DFT results

compound	space group	system	functional	result
cubic Ga4Si	F-43m, No. 216	-	r2SCAN+rVV10	E_form 0.6 eV/atom
SrAlH4I	P-1	-	r2SCAN	calculated direct gap E_g^dir 4.35 eV
In2O3: In2O3 with 2 F and 1 H added, in charge state −1, structure 089a82	-	-	our DFT code (PBEsol)	energy relative to the starting structure 0.45 eV
rhombohedral Hg3Cu2Cl8	R-3m, No. 166	-	r2SCAN+rVV10	cell volume per atom 23 Å³ per atom
ruthenium (10-11) twin interface containing beryllium and phosphorus solutes	-	-	VASP (PBEsol)	work of separation W_sep 4.96 J/m2; embrittling potency of the solute 1.05 eV per solute; excess volume per GB area ΔV/A 0.739 Å
tetragonal Rh2LaB2C	I4/mmm, No. 139	-	r2SCAN	calculated density 8.08 g/cm^3; energy relative to competing phases -19 meV per atom; cohesive energy 6.47 eV/atom; electronic density of states at the Fermi level N(E_F) 0.33 per eV per atom
S dopant in Al39Ga9N48 under an applied strain of −1%	-	-	our DFT code (r2SCAN, Freysoldt)	depth of the thermodynamic transition level ε(+/−) -0.262 eV; effective correlation energy U 0.629 eV
PbCu2SiS4	Pmn21	no spin	r2SCAN+rVV10	cell volume per atom 20 Å³ per atom